Computed values

When Sc2PbC (P63/mmc) is calculated with r2SCAN, the formation energy from the elements is -0.75 eV atom⁻¹. When Ir6LiMo (Pmm2, no. 25) is calculated with r2SCAN, the formation energy from the elements is -0.20 eV atom⁻¹. We ran PBEsol on Ir2GeSi (P21/m) and found that its formation energy from the elements is -0.53 eV atom⁻¹. When Hf9Li2Mg4N14 (P-3m1, no. 164) is calculated with r2SCAN+rVV10, the formation energy from the elements is -1.76 eV atom⁻¹. When LiP2Rh2 (I4/mmm, no. 139) is calculated with r2SCAN, the formation energy from the elements is -0.81 eV atom⁻¹. We ran r2SCAN on AuBiCl6Na2 (R3, no. 146) and found that its formation energy from the elements is -1.31 eV atom⁻¹. When AlTaO4 (aluminium tantalate) (P3121, no. 152) is calculated with r2SCAN+rVV10, the formation energy from the elements is -3.06 eV atom⁻¹. We ran HSE06 on LiBeSb (F-43m) and found that its formation energy from the elements is -0.36 eV atom⁻¹. We ran r2SCAN on Te4V5 (C2/m, no. 12) and found that its formation energy from the elements is -0.54 eV atom⁻¹. When AcLiPo2 (R-3m, no. 166) is calculated with r2SCAN+rVV10, the formation energy from the elements is -1.34 eV atom⁻¹. When F3KOTe (P42/n, no. 86) is calculated with r2SCAN, the formation energy from the elements is -2.30 eV atom⁻¹. When Cl6ThTl2 (P-3m1, no. 164) is calculated with r2SCAN+rVV10, the formation energy from the elements is -1.96 eV atom⁻¹. When Nb2TcTi2 (C2/m, no. 12) is calculated with PBEsol, the formation energy from the elements is -0.18 eV atom⁻¹. We ran HSE06+D3 on LiSTl (Pnma, no. 62) and found that its formation energy from the elements is -0.88 eV atom⁻¹. When YMn2H6 (F-43m) is calculated with r2SCAN, the formation energy from the elements is -0.38 eV atom⁻¹. When Ba2H6Pd (C2/m, no. 12) is calculated with r2SCAN+rVV10, the formation energy from the elements is -0.54 eV atom⁻¹. We ran r2SCAN on NaO6Te2Y (P21/c, no. 14) and found that its formation energy from the elements is -1.98 eV atom⁻¹. We ran HSE06+D3 on HfSnTe4 (Cmc21, no. 36) and found that its formation energy from the elements is -0.60 eV atom⁻¹. When AsIrSe (Pmn21, no. 31) is calculated with r2SCAN+rVV10, the formation energy from the elements is -0.59 eV atom⁻¹. We ran r2SCAN on La2O2(CN2) (Fmm2) and found that its formation energy from the elements is -2.27 eV atom⁻¹. When ClCuHgSe (Pbam, no. 55) is calculated with r2SCAN+D4, the formation energy from the elements is -0.47 eV atom⁻¹. We ran r2SCAN on Cs2TiP2 (Ibam) and found that its formation energy from the elements is -0.83 eV atom⁻¹. We ran r2SCAN+rVV10 on BaCuP (P213, no. 198) and found that its formation energy from the elements is -0.88 eV atom⁻¹. We ran r2SCAN+D4 on ZrTiS4 (P2/m) and found that its formation energy from the elements is -1.64 eV atom⁻¹.